Relaxed structures from a DFT study of these cases:
- a 2-atom Re cluster on monolayer 1T-PtSe2
- a single Re adatom on monolayer 1T-PtSe2
- a 3-atom Re cluster on monolayer 1T-PtSe2
- a 4-atom Re cluster on monolayer 1T-PtSe2
- a 5-atom Re cluster on monolayer 1T-PtSe2
- a 6-atom Re cluster on monolayer 1T-PtSe2

They can include metastable forms and reference structures, such as a clean host or a free molecule. Learned potentials proposed many of the starting structures, and made any amorphous part.

A slab (Pt16ReSe32, net moment 3 μB), relaxed in r2SCAN+rVV10:
49
Lattice="14.7368 0 0 7.3684 12.7624 0 0 0 21.2" pbc="T T F"
Se 5.431 5.262 1.928
Se 9.309 5.26 1.921
Se 7.367 8.623 1.922
Se 3.671 2.108 1.989
Se 7.367 2.147 2.035
Se 11.074 2.103 1.983
Se 14.74 2.129 1.963
Se 12.921 5.314 1.987
Se 16.556 5.316 1.989
Se 11.033 8.497 2.04
Se 14.735 8.513 2.032
Se 18.437 8.497 2.035
Se 9.22 11.723 1.987
Se 12.898 11.694 2.032
Se 16.574 11.696 2.032
Se 20.253 11.728 1.984
Pt 7.37 6.382 3.043
Pt 3.682 0.001 3.34
Pt 11.053 0 3.34
Pt 14.736 0.013 3.302
Pt 5.495 3.201 3.336
Pt 9.244 3.198 3.329
Pt 12.906 3.184 3.302
Pt 16.571 3.186 3.304
Pt 3.678 6.349 3.336
Pt 11.058 6.346 3.336
Pt 14.737 6.379 3.34
Pt 5.55 9.597 3.33
Pt 9.183 9.594 3.337
Pt 7.367 0.006 3.354
Pt 12.887 9.567 3.357
Pt 16.584 9.568 3.354
Se 1.83 1.071 4.643
Se 12.906 1.07 4.643
Se 11.078 4.235 4.65
Se 14.737 4.24 4.643
Se 5.519 1.072 4.675
Se 9.216 1.073 4.673
Se 3.661 4.241 4.657
Se 7.376 4.327 4.705
Se 5.593 7.415 4.707
Se 9.141 7.405 4.705
Se 12.889 7.432 4.676
Se 16.582 7.434 4.676
Se 11.039 10.637 4.676
Se 14.736 10.635 4.675
Se 18.432 10.636 4.674
Se 7.364 10.667 4.651
Re 7.363 6.379 5.858

A slab (Pt16ReSe32, net moment 1 μB), relaxed in r2SCAN+rVV10:
49
Lattice="14.7368 0 0 7.3684 12.7624 0 0 0 21.2" pbc="T T F"
Pt 9.731 3.425 1.478
Se 11.438 1.813 1.609
Se 9.092 5.72 1.736
Se 14.801 2.12 2.02
Se 12.864 5.298 1.953
Se 14.72 8.493 2.038
Se 11.047 8.559 2
Se 20.302 11.616 2.018
Se 9.231 11.705 2.038
Se 12.873 11.681 2.041
Se 16.561 11.661 2.016
Se 3.77 2.163 2.138
Se 7.394 2.15 2.061
Se 16.596 5.306 2.08
Se 7.32 8.486 2.09
Se 18.411 8.473 2.101
Se 5.512 5.295 2.171
Pt 12.863 3.14 3.24
Pt 11.008 6.379 3.257
Pt 14.701 6.354 3.338
Pt 18.42 12.741 3.28
Pt 7.374 12.75 3.345
Pt 1.849 3.18 3.404
Pt 9.2 9.573 3.358
Pt 12.878 9.555 3.366
Pt 16.553 9.554 3.379
Pt 20.241 9.565 3.42
Pt 14.741 12.736 3.353
Pt 11.064 12.759 3.395
Pt 5.579 3.192 3.539
Pt 7.343 6.387 3.455
Pt 18.397 6.368 3.458
Re 8.714 3.324 3.803
Se 10.922 4.199 4.515
Se 9.183 1.123 4.631
Se 12.865 1.057 4.606
Se 12.841 7.384 4.643
Se 1.827 1.045 4.711
Se 14.659 4.225 4.655
Se 16.511 7.427 4.721
Se 9.244 7.45 4.681
Se 7.365 10.644 4.703
Se 11.037 10.622 4.686
Se 14.72 10.614 4.699
Se 18.375 10.66 4.711
Se 5.558 1.006 4.752
Se 3.638 4.245 4.803
Se 5.493 7.465 4.796
Se 7.149 4.458 5.143

A slab (Pt16ReSe32, net moment 2.5 μB), relaxed in PBEsol:
49
Lattice="14.8016 0 0 7.4008 12.8186 0 0 0 21.2933" pbc="T T F"
Se 3.681 2.113 2.031
Se 11.121 2.114 2.031
Se 14.801 2.136 2.007
Se 5.446 5.281 1.96
Se 9.356 5.28 1.961
Se 12.981 5.336 2.032
Se 16.622 5.336 2.031
Se 7.4 8.667 1.961
Se 9.261 11.779 2.032
Se 20.342 11.779 2.031
Se 7.401 2.159 2.083
Se 11.081 8.534 2.083
Se 18.522 8.534 2.083
Se 14.802 8.552 2.079
Se 12.956 11.747 2.079
Se 16.647 11.747 2.079
Pt 7.401 6.409 3.031
Pt 14.802 0.009 3.318
Pt 5.515 3.217 3.347
Pt 9.286 3.216 3.349
Pt 12.96 3.2 3.318
Pt 16.644 3.2 3.317
Pt 3.693 6.373 3.347
Pt 11.108 6.373 3.348
Pt 5.578 9.639 3.349
Pt 9.223 9.638 3.348
Pt 3.699 0.001 3.359
Pt 7.401 0.008 3.372
Pt 11.103 0.001 3.358
Pt 14.802 6.408 3.359
Pt 12.944 9.61 3.373
Pt 16.659 9.61 3.373
Se 1.837 1.076 4.629
Se 12.965 1.076 4.629
Se 3.675 4.258 4.638
Se 11.126 4.258 4.638
Se 14.802 4.258 4.629
Se 7.401 10.711 4.638
Se 5.544 1.08 4.66
Se 9.258 1.079 4.661
Se 7.401 4.356 4.691
Se 5.622 7.436 4.692
Se 9.179 7.436 4.691
Se 12.945 7.466 4.66
Se 16.659 7.466 4.66
Se 11.088 10.682 4.66
Se 14.801 10.682 4.662
Se 18.515 10.683 4.661
Re 7.401 6.409 5.819

A slab (Pt16ReSe32, net moment 2.5 μB), relaxed in rev-vdW-DF2:
49
Lattice="14.8747 0 0 7.4374 12.8819 0 0 0 21.3984" pbc="T T F"
Se 3.698 2.123 2.01
Se 11.176 2.124 2.011
Se 14.874 2.147 1.985
Se 5.476 5.309 1.951
Se 9.399 5.308 1.952
Se 13.046 5.362 2.011
Se 16.703 5.362 2.01
Se 7.437 8.706 1.952
Se 9.307 11.838 2.01
Se 20.443 11.838 2.011
Se 7.437 2.173 2.067
Se 11.134 8.575 2.067
Se 14.875 8.594 2.06
Se 18.616 8.575 2.067
Se 13.021 11.805 2.06
Se 16.729 11.806 2.06
Pt 7.437 6.441 3.047
Pt 14.875 0.009 3.329
Pt 13.023 3.216 3.329
Pt 16.726 3.216 3.329
Pt 3.718 0.001 3.37
Pt 7.437 0.008 3.385
Pt 11.157 0.001 3.37
Pt 5.543 3.234 3.362
Pt 9.332 3.234 3.364
Pt 3.713 6.403 3.363
Pt 11.161 6.404 3.364
Pt 14.875 6.44 3.37
Pt 5.607 9.685 3.364
Pt 9.267 9.685 3.364
Pt 13.008 9.657 3.385
Pt 16.741 9.657 3.385
Se 1.845 1.081 4.671
Se 5.57 1.085 4.704
Se 9.305 1.085 4.705
Se 13.029 1.081 4.671
Se 3.691 4.278 4.684
Se 11.184 4.278 4.684
Se 14.875 4.278 4.671
Se 13.009 7.502 4.704
Se 16.741 7.502 4.704
Se 11.142 10.736 4.704
Se 14.875 10.735 4.705
Se 18.607 10.736 4.705
Se 7.437 10.767 4.684
Se 7.438 4.35 4.786
Se 5.626 7.488 4.787
Se 9.251 7.488 4.787
Re 7.439 6.442 5.863

A slab (Pt16Re2Se32, net moment 2 μB), relaxed in r2SCAN+rVV10:
50
Lattice="14.7368 0 0 7.3684 12.7624 0 0 0 21.2" pbc="T T F"
Se 7.369 2.219 1.892
Se 5.606 5.272 1.893
Se 9.195 5.309 1.938
Se 3.675 2.122 1.98
Se 11.062 2.11 1.993
Se 14.735 2.126 2.01
Se 12.886 5.324 2.022
Se 16.581 5.327 2.002
Se 7.358 8.525 1.993
Se 11.053 8.498 2.022
Se 18.394 8.538 2.03
Se 9.209 11.698 2.01
Se 12.903 11.696 2.002
Se 16.591 11.661 2.03
Se 20.266 11.701 2.019
Se 14.747 8.514 2.062
Pt 0.004 0.003 3.34
Pt 3.689 0.004 3.321
Pt 7.382 0.047 3.267
Pt 11.055 0 3.342
Pt 1.848 3.193 3.321
Pt 5.533 3.195 3.273
Pt 9.206 3.194 3.281
Pt 12.891 3.187 3.332
Pt 3.732 6.369 3.267
Pt 7.369 6.376 3.281
Pt 11.007 6.355 3.326
Pt 5.527 9.574 3.342
Pt 9.205 9.57 3.332
Pt 14.73 6.365 3.365
Pt 12.878 9.574 3.365
Pt 16.582 9.574 3.41
Se 5.546 1.087 4.61
Se 9.194 1.087 4.619
Se 11.027 4.234 4.647
Se 3.715 4.26 4.61
Se 7.369 4.254 4.603
Se 5.538 7.418 4.619
Se 9.181 7.432 4.647
Se 1.855 1.071 4.653
Se 12.896 1.069 4.662
Se 14.737 4.237 4.669
Se 12.877 7.434 4.686
Se 7.374 10.634 4.662
Se 11.038 10.644 4.669
Se 18.441 10.647 4.704
Se 16.567 7.399 4.752
Se 14.691 10.648 4.752
Re 15.346 8.86 6.318
Re 13.614 7.86 6.96

A slab (Pt16Re2Se32, net moment 2 μB), relaxed in r2SCAN+rVV10:
50
Lattice="14.7368 0 0 7.3684 12.7624 0 0 0 21.2" pbc="T T F"
Se 3.684 2.148 1.981
Se 11.057 2.126 2.014
Se 14.731 2.124 2.017
Se 7.368 2.152 1.977
Se 5.522 5.315 1.97
Se 9.195 5.305 1.98
Se 12.896 5.333 2.027
Se 16.597 5.308 1.981
Se 7.35 8.501 1.98
Se 11.022 8.491 1.968
Se 14.772 8.484 1.973
Se 18.442 8.496 1.977
Se 9.225 11.693 2.027
Se 12.891 11.742 1.973
Se 16.565 11.691 2.016
Se 20.264 11.703 2.014
Pt 12.892 9.57 3.184
Pt 3.7 0.016 3.336
Pt 7.351 0.016 3.324
Pt 1.843 3.191 3.327
Pt 5.527 3.201 3.305
Pt 9.209 3.191 3.325
Pt 12.895 3.194 3.344
Pt 3.694 6.377 3.305
Pt 7.36 6.376 3.3
Pt 11.032 6.391 3.331
Pt 14.759 6.387 3.336
Pt 9.208 9.549 3.331
Pt 16.584 9.549 3.324
Pt 5.526 9.57 3.325
Pt 7.371 12.761 3.344
Pt 18.417 12.76 3.337
Se 3.692 4.258 4.641
Se 7.362 4.26 4.639
Se 5.528 7.436 4.639
Se 9.192 7.434 4.648
Se 1.849 1.072 4.662
Se 5.529 1.08 4.654
Se 9.201 1.068 4.654
Se 12.893 1.062 4.664
Se 11.043 4.261 4.658
Se 14.748 4.256 4.662
Se 16.594 7.439 4.654
Se 12.893 7.472 4.736
Se 7.37 10.623 4.658
Se 11.075 10.62 4.736
Se 14.714 10.622 4.719
Se 18.42 10.625 4.654
Re 12.903 9.577 5.996
Re 12.976 9.619 8.171

A slab (Pt16Re2Se32, net moment 0.5 μB), relaxed in r2SCAN+rVV10:
50
Lattice="14.7368 0 0 7.3684 12.7624 0 0 0 21.2" pbc="T T F"
Se 11.06 2.122 1.944
Se 3.682 2.147 2.024
Se 7.367 2.127 1.972
Se 14.691 2.098 1.96
Se 5.521 5.321 2.047
Se 9.211 5.319 1.972
Se 12.865 5.298 1.952
Se 16.6 5.324 2.042
Se 7.351 8.5 2.022
Se 11.048 8.516 1.991
Se 14.742 8.506 2.005
Se 18.424 8.485 2.042
Se 9.21 11.7 2
Se 12.886 11.7 1.992
Se 16.581 11.734 1.953
Se 20.265 11.75 1.961
Pt 3.68 0.003 3.328
Pt 7.371 0.002 3.301
Pt 11.051 0.013 3.292
Pt 14.73 0.004 3.314
Pt 5.553 3.182 3.341
Pt 9.217 3.187 3.293
Pt 12.882 3.185 3.292
Pt 16.546 3.183 3.338
Pt 7.39 6.363 3.34
Pt 11.053 6.379 3.301
Pt 14.715 6.371 3.324
Pt 9.206 9.574 3.328
Pt 12.89 9.575 3.319
Pt 16.576 9.595 3.324
Pt 20.253 9.604 3.336
Pt 3.705 6.368 3.397
Se 5.54 1.047 4.648
Se 1.822 1.057 4.648
Se 9.217 1.067 4.62
Se 12.883 1.07 4.635
Se 11.053 4.247 4.619
Se 14.697 4.247 4.644
Se 9.232 7.442 4.647
Se 12.88 7.441 4.636
Se 11.05 10.637 4.648
Se 7.364 10.656 4.647
Se 14.733 10.65 4.637
Se 18.408 10.672 4.645
Se 7.389 4.243 4.673
Se 16.566 7.452 4.686
Se 3.743 4.176 4.774
Se 5.624 7.435 4.772
Re 4.431 5.954 6.388
Re 17.384 6.983 6.924

A slab (Pt16Re2Se32, net moment 1 μB), relaxed in r2SCAN+rVV10:
50
Lattice="14.7368 0 0 7.3684 12.7624 0 0 0 21.2" pbc="T T F"
Se 7.366 2.23 1.872
Se 5.614 5.264 1.872
Se 9.2 5.312 1.923
Se 3.679 2.124 1.969
Se 11.068 2.11 1.985
Se 14.731 2.127 2.007
Se 12.895 5.323 2.027
Se 16.561 5.341 2.017
Se 7.361 8.529 1.985
Se 11.057 8.506 2.027
Se 18.392 8.536 2.031
Se 9.207 11.694 2.007
Se 12.906 11.671 2.018
Se 16.589 11.66 2.031
Se 20.265 11.7 2.017
Se 14.742 8.511 2.094
Pt 0.005 0.003 3.336
Pt 3.689 0.002 3.315
Pt 7.381 0.049 3.268
Pt 11.054 0 3.34
Pt 1.846 3.194 3.315
Pt 5.535 3.196 3.264
Pt 9.207 3.196 3.264
Pt 12.891 3.186 3.336
Pt 3.732 6.368 3.268
Pt 7.371 6.375 3.264
Pt 11.01 6.356 3.316
Pt 5.527 9.573 3.339
Pt 9.204 9.571 3.336
Pt 14.73 6.361 3.397
Pt 12.874 9.576 3.397
Pt 16.583 9.574 3.421
Se 1.858 1.073 4.643
Se 5.544 1.092 4.604
Se 9.191 1.095 4.608
Se 11.021 4.236 4.639
Se 3.718 4.255 4.604
Se 7.372 4.256 4.587
Se 5.544 7.413 4.608
Se 9.179 7.426 4.639
Se 12.896 1.067 4.66
Se 14.741 4.22 4.679
Se 12.853 7.421 4.717
Se 7.371 10.635 4.66
Se 18.443 10.647 4.705
Se 11.026 10.656 4.679
Se 16.595 7.386 4.77
Se 14.694 10.678 4.77
Re 15.457 8.924 6.267
Re 13.727 7.925 6.982

A slab (Pt16Re2Se32, net moment 2 μB), relaxed in r2SCAN+rVV10:
50
Lattice="14.7368 0 0 7.3684 12.7624 0 0 0 21.2" pbc="T T F"
Se 3.683 2.146 1.979
Se 7.369 2.147 1.977
Se 11.057 2.125 2.014
Se 14.733 2.124 2.014
Se 5.526 5.317 1.964
Se 9.194 5.308 1.978
Se 12.895 5.334 2.026
Se 16.595 5.308 1.979
Se 7.351 8.499 1.978
Se 11.019 8.489 1.977
Se 14.77 8.489 1.977
Se 18.439 8.498 1.977
Se 9.225 11.691 2.026
Se 12.895 11.737 1.977
Se 16.565 11.691 2.025
Se 20.264 11.704 2.014
Pt 12.895 9.572 3.19
Pt 3.7 0.015 3.333
Pt 7.353 0.016 3.332
Pt 1.844 3.191 3.324
Pt 5.526 3.201 3.3
Pt 9.209 3.192 3.324
Pt 12.895 3.194 3.341
Pt 3.693 6.376 3.301
Pt 7.359 6.376 3.299
Pt 11.031 6.388 3.333
Pt 14.758 6.387 3.334
Pt 5.526 9.569 3.324
Pt 9.205 9.55 3.333
Pt 16.585 9.55 3.333
Pt 7.372 12.76 3.341
Pt 18.418 12.761 3.34
Se 5.527 1.086 4.65
Se 3.692 4.258 4.637
Se 7.36 4.259 4.637
Se 5.527 7.435 4.637
Se 1.85 1.07 4.658
Se 9.202 1.07 4.657
Se 12.894 1.063 4.662
Se 11.043 4.258 4.657
Se 14.746 4.258 4.658
Se 9.191 7.433 4.651
Se 16.598 7.434 4.65
Se 12.896 7.472 4.733
Se 7.367 10.625 4.657
Se 11.076 10.622 4.732
Se 14.715 10.623 4.732
Se 18.422 10.625 4.657
Re 12.9 9.575 6.001
Re 12.914 9.583 8.175

A slab (Pt16Re2Se32), relaxed in r2SCAN+rVV10:
50
Lattice="14.7368 0 0 7.3684 12.7624 0 0 0 21.2" pbc="T T F"
Pt 17.115 9.958 1.393
Se 16.553 12.232 1.546
Se 18.714 8.204 1.696
Se 7.299 2.247 1.915
Se 10.916 8.451 1.922
Se 20.256 11.679 1.923
Se 14.75 2.136 2.035
Se 11.098 2.194 1.964
Se 9.196 5.322 1.968
Se 7.368 8.49 1.977
Se 14.687 8.515 1.993
Se 12.879 11.642 2.047
Se 9.209 11.686 2.03
Se 3.665 2.102 2.08
Se 5.459 5.273 2.057
Se 16.563 5.307 2.107
Se 12.963 5.367 2.076
Pt 11.031 0.025 3.192
Pt 20.221 9.533 3.238
Pt 9.2 3.193 3.277
Pt 7.347 6.361 3.309
Pt 11.03 6.367 3.323
Pt 12.798 9.498 3.35
Pt 9.166 9.555 3.34
Pt 22.081 12.743 3.314
Pt 14.782 12.757 3.251
Pt 1.831 3.168 3.411
Pt 5.511 3.16 3.387
Pt 12.904 3.208 3.352
Pt 3.669 6.346 3.412
Pt 14.761 6.428 3.449
Pt 11.047 12.726 3.38
Re 16.381 9.18 3.675
Re 14.751 10.55 4.463
Se 18.303 10.603 4.493
Se 12.854 1.03 4.62
Se 9.222 1.057 4.557
Se 7.381 4.234 4.645
Se 9.18 7.413 4.63
Se 5.531 7.459 4.645
Se 7.279 10.62 4.63
Se 1.814 1.016 4.693
Se 5.581 0.991 4.683
Se 11.028 4.237 4.653
Se 14.724 4.246 4.734
Se 12.827 7.431 4.71
Se 10.995 10.595 4.708
Se 3.679 4.208 4.766
Se 16.625 7.237 5.063
Se 14.802 10.811 6.686

A slab (Pt16Re2Se32, net moment 0.2 μB), relaxed in PBEsol:
50
Lattice="14.8016 0 0 7.4008 12.8186 0 0 0 21.2933" pbc="T T F"
Se 3.698 2.135 2.028
Se 7.405 2.197 1.98
Se 5.605 5.314 1.98
Se 9.247 5.339 2.02
Se 16.676 5.329 2.021
Se 18.508 8.555 2.049
Se 12.953 11.777 2.021
Se 16.663 11.751 2.048
Se 11.107 2.129 2.051
Se 14.798 2.137 2.056
Se 12.908 5.343 2.067
Se 11.081 8.508 2.067
Se 14.806 8.549 2.051
Se 7.397 8.555 2.052
Se 9.249 11.746 2.056
Se 20.353 11.75 2.065
Pt 3.703 0.004 3.335
Pt 7.408 0.034 3.31
Pt 1.855 3.205 3.335
Pt 5.558 3.209 3.304
Pt 9.249 3.209 3.321
Pt 3.733 6.399 3.311
Pt 7.403 6.405 3.321
Pt 14.796 6.394 3.336
Pt 12.935 9.617 3.336
Pt 0.003 0.001 3.356
Pt 11.102 0 3.361
Pt 12.948 3.204 3.355
Pt 11.054 6.382 3.382
Pt 5.551 9.615 3.361
Pt 9.249 9.611 3.355
Pt 16.665 9.621 3.364
Se 1.859 1.073 4.639
Se 5.559 1.087 4.61
Se 9.238 1.081 4.622
Se 3.722 4.271 4.61
Se 7.399 4.272 4.614
Se 14.806 4.275 4.64
Se 5.556 7.46 4.622
Se 11.105 10.685 4.64
Se 12.955 1.071 4.651
Se 11.084 4.245 4.661
Se 9.218 7.476 4.661
Se 12.962 7.484 4.66
Se 16.642 7.451 4.663
Se 7.405 10.684 4.651
Se 14.774 10.687 4.663
Se 18.503 10.683 4.673
Re 15.462 8.927 6.203
Re 13.734 7.93 6.881

A slab (Pt16Re2Se32), relaxed in rev-vdW-DF2:
50
Lattice="14.8747 0 0 7.4374 12.8819 0 0 0 21.3984" pbc="T T F"
Se 3.716 2.146 2.012
Se 11.162 2.139 2.031
Se 14.872 2.147 2.04
Se 7.437 2.222 1.953
Se 5.642 5.33 1.953
Se 9.285 5.361 1.994
Se 16.752 5.362 2.013
Se 7.433 8.597 2.031
Se 18.595 8.601 2.036
Se 9.296 11.806 2.04
Se 13.02 11.827 2.013
Se 16.746 11.803 2.036
Se 20.456 11.81 2.047
Se 12.983 5.371 2.052
Se 11.143 8.558 2.052
Se 14.876 8.589 2.056
Pt 7.447 0.037 3.319
Pt 5.584 3.224 3.321
Pt 9.293 3.224 3.331
Pt 3.756 6.43 3.319
Pt 7.438 6.436 3.33
Pt 0.004 0.002 3.372
Pt 3.723 0.004 3.351
Pt 11.158 0 3.373
Pt 1.865 3.223 3.352
Pt 13.012 3.219 3.368
Pt 11.106 6.412 3.383
Pt 14.868 6.425 3.37
Pt 5.579 9.663 3.374
Pt 9.294 9.659 3.368
Pt 12.998 9.664 3.371
Pt 16.747 9.669 3.389
Se 1.87 1.079 4.686
Se 5.591 1.091 4.656
Se 9.283 1.087 4.663
Se 13.018 1.078 4.696
Se 3.741 4.297 4.656
Se 7.436 4.293 4.658
Se 11.135 4.268 4.699
Se 14.878 4.288 4.693
Se 5.583 7.496 4.663
Se 9.264 7.509 4.699
Se 13.013 7.513 4.72
Se 16.722 7.495 4.735
Se 7.442 10.735 4.696
Se 11.152 10.741 4.693
Se 14.852 10.734 4.735
Se 18.599 10.738 4.721
Re 15.531 8.967 6.319
Re 13.79 7.962 6.967

A slab (Pt16Re2Se32, net moment 2 μB), relaxed in PBEsol:
50
Lattice="14.8016 0 0 7.4008 12.8186 0 0 0 21.2933" pbc="T T F"
Se 3.7 2.155 2.03
Se 7.401 2.155 2.03
Se 5.551 5.341 2.013
Se 9.235 5.332 2.03
Se 16.668 5.331 2.03
Se 7.385 8.537 2.03
Se 11.057 8.52 2.008
Se 14.846 8.52 2.008
Se 18.518 8.537 2.03
Se 12.951 11.802 2.008
Se 11.106 2.134 2.061
Se 14.797 2.134 2.061
Se 12.952 5.356 2.07
Se 9.264 11.743 2.07
Se 16.639 11.743 2.07
Se 20.352 11.756 2.061
Pt 12.952 9.614 3.183
Pt 3.716 0.015 3.349
Pt 7.386 0.015 3.349
Pt 1.852 3.206 3.342
Pt 5.551 3.216 3.32
Pt 9.249 3.206 3.342
Pt 3.71 6.404 3.32
Pt 7.391 6.404 3.32
Pt 11.081 6.415 3.349
Pt 14.822 6.415 3.349
Pt 5.551 9.612 3.342
Pt 9.245 9.593 3.349
Pt 16.658 9.593 3.349
Pt 12.951 3.208 3.358
Pt 7.404 12.817 3.358
Pt 18.499 12.817 3.358
Se 1.857 1.074 4.646
Se 5.551 1.087 4.636
Se 9.244 1.075 4.646
Se 12.952 1.068 4.649
Se 3.708 4.277 4.628
Se 7.394 4.277 4.628
Se 11.092 4.276 4.646
Se 14.81 4.276 4.646
Se 5.55 7.469 4.628
Se 9.235 7.468 4.637
Se 16.668 7.468 4.637
Se 7.399 10.673 4.645
Se 18.504 10.673 4.646
Se 12.951 7.527 4.69
Se 11.144 10.658 4.69
Se 14.759 10.658 4.69
Re 12.952 9.614 5.994
Re 12.953 9.615 8.141

A slab (Pt16Re2Se32, net moment 2 μB), relaxed in rev-vdW-DF2:
50
Lattice="14.8747 0 0 7.4374 12.8819 0 0 0 21.3984" pbc="T T F"
Se 11.161 2.146 2.044
Se 14.869 2.143 2.044
Se 3.719 2.17 2.009
Se 7.438 2.171 2.008
Se 5.574 5.365 1.996
Se 9.28 5.354 2.008
Se 16.755 5.356 2.009
Se 7.417 8.581 2.009
Se 11.121 8.568 2.004
Se 14.91 8.568 2.005
Se 18.614 8.577 2.008
Se 13.016 11.85 2.005
Se 20.454 11.813 2.044
Se 13.014 5.383 2.055
Se 9.309 11.8 2.055
Se 16.72 11.8 2.054
Pt 13.016 9.662 3.22
Pt 5.579 3.23 3.334
Pt 3.727 6.437 3.335
Pt 7.428 6.436 3.326
Pt 3.733 0.017 3.362
Pt 7.422 0.018 3.362
Pt 1.86 3.221 3.355
Pt 9.295 3.221 3.358
Pt 13.016 3.223 3.374
Pt 11.133 6.447 3.364
Pt 14.897 6.445 3.362
Pt 9.29 9.639 3.364
Pt 16.742 9.639 3.363
Pt 5.577 9.66 3.358
Pt 7.44 12.88 3.374
Pt 18.591 12.88 3.37
Se 1.868 1.08 4.691
Se 5.577 1.092 4.683
Se 9.29 1.079 4.691
Se 13.014 1.073 4.696
Se 3.726 4.298 4.669
Se 7.429 4.302 4.67
Se 11.147 4.298 4.69
Se 14.885 4.298 4.691
Se 5.581 7.503 4.669
Se 9.275 7.502 4.682
Se 16.75 7.504 4.683
Se 7.437 10.724 4.691
Se 18.594 10.726 4.691
Se 13.017 7.546 4.761
Se 11.184 10.72 4.762
Se 14.848 10.72 4.761
Re 13.017 9.662 6.051
Re 13.023 9.666 8.209

A slab (Pt16Re3Se32, net moment 3 μB), relaxed in r2SCAN+rVV10:
51
Lattice="14.7368 0 0 7.3684 12.7624 0 0 0 21.2" pbc="T T F"
Se 3.617 2.087 1.844
Se 9.212 11.764 1.843
Se 7.388 2.107 1.95
Se 14.755 2.157 1.885
Se 13.086 5.23 1.899
Se 11.076 2.126 1.987
Se 5.486 5.308 2.001
Se 16.632 5.368 2.03
Se 7.328 8.53 2.021
Se 12.91 11.646 1.967
Se 16.592 11.656 2.011
Se 20.234 11.672 1.984
Se 9.238 5.383 2.093
Se 11.027 8.416 2.109
Se 14.747 8.488 2.064
Se 18.442 8.477 2.112
Pt 14.736 0.037 3.212
Pt 5.479 3.131 3.225
Pt 1.853 3.185 3.245
Pt 11.046 12.76 3.222
Pt 9.222 3.169 3.317
Pt 12.965 3.162 3.284
Pt 9.193 9.662 3.262
Pt 14.735 12.739 3.294
Pt 18.425 12.756 3.321
Pt 11.133 6.303 3.403
Pt 3.695 6.351 3.432
Pt 7.346 6.435 3.362
Pt 14.77 6.363 3.372
Pt 12.886 9.548 3.359
Pt 16.583 9.558 3.389
Pt 20.27 9.599 3.394
Se 1.842 1.061 4.54
Se 5.5 1.038 4.575
Se 9.199 1.04 4.634
Se 12.923 1.053 4.618
Se 3.683 4.162 4.627
Se 7.342 4.198 4.558
Se 14.78 4.21 4.639
Se 11.036 10.677 4.606
Se 7.372 10.758 4.619
Se 11.062 4.188 4.744
Se 12.915 7.409 4.711
Se 16.581 7.439 4.748
Se 14.723 10.645 4.665
Se 18.418 10.662 4.701
Se 5.554 7.471 4.846
Se 8.857 7.874 4.904
Re 9.977 6.066 5.936
Re 7.499 6.859 6.634
Re 8.211 4.77 6.764

A slab (Pt16Re3Se32, net moment 1 μB), relaxed in r2SCAN+rVV10:
51
Lattice="14.7368 0 0 7.3684 12.7624 0 0 0 21.2" pbc="T T F"
Se 16.551 5.324 1.938
Se 18.293 8.435 1.853
Se 7.339 8.464 1.927
Se 14.728 8.481 1.938
Se 9.248 11.72 1.869
Se 20.21 11.696 1.927
Se 3.692 2.18 1.993
Se 14.716 2.287 1.952
Se 5.575 5.321 2.03
Se 11.18 8.41 1.952
Se 12.945 11.679 1.993
Se 16.606 11.739 2.03
Se 11.083 2.131 2.136
Se 7.41 2.151 2.069
Se 9.229 5.342 2.136
Se 12.858 5.296 2.071
Pt 0.013 0.007 3.134
Pt 9.223 9.579 3.134
Pt 20.164 9.514 3.179
Pt 3.695 0.006 3.29
Pt 16.574 3.237 3.319
Pt 14.735 6.38 3.3
Pt 18.394 6.363 3.264
Pt 12.932 9.544 3.319
Pt 16.549 9.558 3.264
Pt 7.388 0.005 3.359
Pt 5.54 3.205 3.359
Pt 9.228 3.201 3.44
Pt 12.924 3.207 3.438
Pt 7.355 6.418 3.402
Pt 11.082 6.398 3.438
Pt 18.446 12.732 3.402
Se 1.823 1.04 4.617
Se 16.574 7.442 4.591
Se 5.449 7.461 4.609
Se 7.132 10.499 4.625
Se 11.023 10.631 4.617
Se 18.396 10.56 4.609
Se 9.225 1.044 4.731
Se 5.523 1.062 4.655
Se 3.682 4.274 4.655
Se 7.358 4.277 4.731
Se 14.778 4.293 4.693
Se 12.948 7.461 4.693
Se 14.753 10.624 4.655
Se 13.051 0.97 4.752
Se 11.066 4.262 4.792
Se 9.207 7.627 4.752
Re 9.066 10.025 5.913
Re 7.689 12.411 5.913
Re 8.367 11.212 7.713

A slab (Pt16Re3Se32, net moment 1 μB), relaxed in r2SCAN+rVV10:
51
Lattice="14.7368 0 0 7.3684 12.7624 0 0 0 21.2" pbc="T T F"
Se 12.939 5.713 1.649
Se 16.443 11.437 1.709
Se 11.042 2.386 1.801
Se 9.194 5.508 1.791
Se 12.773 11.7 1.812
Se 7.451 2.183 1.9
Se 14.777 8.535 1.899
Se 11.022 8.592 1.875
Se 3.682 2.13 1.97
Se 5.527 5.333 1.954
Se 16.602 5.299 1.963
Se 18.459 8.487 2.038
Se 7.334 8.57 1.994
Se 9.158 11.782 2.033
Se 14.649 2.065 2.142
Se 20.273 11.639 2.115
Pt 18.218 12.756 2.713
Pt 12.915 3.485 3.064
Pt 11.076 6.493 3.13
Pt 14.813 12.736 3.084
Pt 5.556 3.195 3.249
Pt 9.201 3.374 3.212
Pt 14.759 6.425 3.228
Pt 12.895 9.611 3.179
Pt 3.704 0.016 3.293
Pt 1.838 3.176 3.316
Pt 3.696 6.349 3.324
Pt 7.373 6.412 3.267
Pt 16.579 9.522 3.301
Pt 9.21 9.609 3.284
Pt 5.535 9.534 3.429
Pt 22.038 12.746 3.555
Re 11.214 1.865 4.277
Se 14.684 4.3 4.532
Se 12.905 7.493 4.518
Se 14.723 10.668 4.5
Se 5.684 1.073 4.567
Se 3.715 4.211 4.607
Se 7.374 4.266 4.596
Se 9.245 7.457 4.565
Se 11.089 10.642 4.577
Se 1.903 1.08 4.703
Se 11.038 4.369 4.687
Se 5.551 7.356 4.689
Se 16.575 7.385 4.663
Se 7.407 10.553 4.747
Re 8.916 1.154 4.76
Se 18.418 10.28 4.934
Se 13.105 0.754 5.421
Re 18.165 12.598 5.576
Se 9.008 0.376 7.053
